DFT results

r²SCAN predicts that Pd5Au2Bi [I4/mmm] has an imaginary dielectric function ε$_{2}$ (interband only) at 3 eV of 11 and an imaginary dielectric function ε$_{2}$ (interband only) at 5 eV of 6.4.